Computed values

formula	symmetry	system	method	result
CoNi2Si6	I4/mmm	biaxial ε_∥ = -0.5%, (110) plane	GGA-PBE	lattice constant a 3.825 Å; lattice constant c 16.06 Å; density 4.874 g/cm³; mean distance to the nearest neighbour 2.321 Å; shortest distance from Ni to its first shell of neighbours 2.326 Å; longest distance from Ni to its first shell of neighbours 2.360 Å
Si7C6Ge	Cm	pressurized to 2 GPa	r²SCAN	lattice constant a 11.00 Å; lattice constant b 3.084 Å; lattice constant c 9.813 Å; density 3.431 g/cm³; mean distance to the nearest neighbour 1.840 Å; shortest distance from Si to its first shell of neighbours 1.836 Å
SiPBr	Ima2	+1% uniaxial strain along [001]	PBE+D3(BJ)	lattice constant a 5.751 Å; lattice constant b 4.860 Å; lattice constant c 11.32 Å; density 2.917 g/cm³; mean distance to the nearest neighbour 2.266 Å; shortest distance from P to its first shell of neighbours 2.155 Å
Sn2SeTe	Cm	-	GGA-PBEsol	lattice constant a 13.66 Å; lattice constant b 6.132 Å; lattice constant c 8.642 Å; density 6.441 g/cm³; mean distance to the nearest neighbour 2.990 Å; β of the conventional cell 108.4 °